Computed values

## single Sb adatom at an A step (with a square microfacet) of Pt(111)
transition-state theory on r2SCAN+rVV10 with PBEsol's prefactor results
remark: this method missed its lab check on barriers; the slab's magnetism may be an artefact
rate per path of hopping on the terrace (25 °C): 2.4e+07 s⁻¹
rate per path of hopping on the terrace (100 °C): 2.4e+08 s⁻¹
rate per path of hopping on the terrace (250 °C): 3.4e+09 s⁻¹
rate per path of hopping on the terrace (400 °C): 1.4e+10 s⁻¹

## lone Pd adatom at a B-type step edge on the Pd(111) surface
transition-state theory on r2SCAN+rVV10 with PBEsol's prefactor results
remark: this method missed its lab check on barriers; the slab's magnetism may be an artefact; only a scale, as the barrier is under 3 kT
rate per path of hopping on the terrace (250 °C): 1e+11 s⁻¹
rate per path of hopping on the terrace (400 °C): 2e+11 s⁻¹

## single Sb adatom at an A step (with a square microfacet) of Ir(111)
transition-state theory on RPBE with r2SCAN+rVV10's prefactor results
remark: the same calculation in r2SCAN+rVV10 missed its lab check on barriers
rate per path of hopping on the terrace (25 °C): 1.4e+07 s⁻¹
rate per path of hopping on the terrace (100 °C): 1.6e+08 s⁻¹
rate per path of hopping on the terrace (250 °C): 2.5e+09 s⁻¹
rate per path of hopping on the terrace (400 °C): 1.1e+10 s⁻¹

## isolated Pd(ads) at step B (triangular microfacet) of Al(111)
transition-state theory on r2SCAN+rVV10 results
remark: this method missed its lab check on barriers; the adatom is metastable, as it's lower once it enters or rearranges the surface; only a scale, as the barrier is under 3 kT
rate per path of hopping on the terrace (25 °C): 2.1e+11 s⁻¹
rate per path of hopping on the terrace (100 °C): 3.3e+11 s⁻¹
rate per path of hopping on the terrace (250 °C): 5.4e+11 s⁻¹
rate per path of hopping on the terrace (400 °C): 7e+11 s⁻¹

## a single Pt adatom at a B step (with a triangular microfacet) of Au(111)
transition-state theory on PBEsol with r2SCAN+rVV10's prefactor results
remark: the same calculation in r2SCAN+rVV10 missed its lab check on barriers; the adatom is metastable, as it's lower once it enters or rearranges the surface; only a scale, as the barrier is under 3 kT
rate per path of hopping on the terrace (250 °C): 9.1e+10 s⁻¹
rate per path of hopping on the terrace (400 °C): 1.7e+11 s⁻¹

## a single Ti adatom at an A step (with a square microfacet) of Cu(111)
transition-state theory on r2SCAN+rVV10 results
remark: this method missed its lab check on barriers; the adatom is metastable, as it's lower once it enters or rearranges the surface; only a scale, as the barrier is under 3 kT
rate per path of hopping on the terrace (25 °C): 2.4e+11 s⁻¹
rate per path of hopping on the terrace (100 °C): 3.4e+11 s⁻¹
rate per path of hopping on the terrace (250 °C): 5.1e+11 s⁻¹
rate per path of hopping on the terrace (400 °C): 6.4e+11 s⁻¹

## a single Co adatom at an A step (with a square microfacet) of Zr(0001)
transition-state theory on r2SCAN+rVV10 with PBEsol's prefactor results
remark: this method missed its lab check on barriers; functionals disagree on its spin; the slab's magnetism may be an artefact
rate per path of hopping on the terrace (25 °C): 4.6e+08 s⁻¹
rate per path of hopping on the terrace (100 °C): 2.7e+09 s⁻¹
rate per path of hopping on the terrace (250 °C): 2.1e+10 s⁻¹
rate per path of hopping on the terrace (400 °C): 6.5e+10 s⁻¹

## a single Mn adatom at a close-packed step of V(110)
transition-state theory on RPBE with PBEsol's prefactor results
remark: the same calculation in r2SCAN+rVV10 missed its lab check on barriers; functionals disagree on its spin
rate per path of hopping on the terrace (25 °C): 3.7e+09 s⁻¹
rate per path of hopping on the terrace (100 °C): 1.3e+10 s⁻¹
rate per path of hopping on the terrace (250 °C): 5.8e+10 s⁻¹

## a single Bi adatom at an A step (with a square microfacet) of Zn(0001)
transition-state theory on PBEsol with r2SCAN+rVV10's prefactor results
remark: the same calculation in r2SCAN+rVV10 missed its lab check on barriers
rate per path of hopping on the terrace (25 °C): 3.2e+10 s⁻¹

## isolated Sn(ads) at step B (triangular microfacet) of Ti(0001)
transition-state theory on RPBE with PBEsol's prefactor results
remark: the same calculation in r2SCAN+rVV10 missed its lab check on barriers; the adatom is metastable, as it's lower once it enters or rearranges the surface
rate per path of hopping on the terrace (25 °C): 2.8e+10 s⁻¹
rate per path of hopping on the terrace (100 °C): 6.6e+10 s⁻¹

## a single Sb adatom at an A step (with a square microfacet) of Hf(0001)
transition-state theory on PBEsol results
remark: the same calculation in r2SCAN+rVV10 missed its lab check on barriers; only a scale, as the barrier is under 3 kT
rate per path of hopping on the terrace (25 °C): 1.2e+11 s⁻¹
rate per path of hopping on the terrace (100 °C): 1.9e+11 s⁻¹
rate per path of hopping on the terrace (250 °C): 3.3e+11 s⁻¹
rate per path of hopping on the terrace (400 °C): 4.4e+11 s⁻¹

## a single Pt adatom at a close-packed step of Rh(100)
transition-state theory on r2SCAN+rVV10 with PBEsol's prefactor results
remark: this method missed its lab check on barriers; the program warned about an electronic state; the slab's magnetism may be an artefact
rate per path of hopping on the terrace (25 °C): 4.6e-06 s⁻¹
rate per path of hopping on the terrace (100 °C): 0.016 s⁻¹
rate per path of hopping on the terrace (250 °C): 180 s⁻¹
rate per path of hopping on the terrace (400 °C): 32000 s⁻¹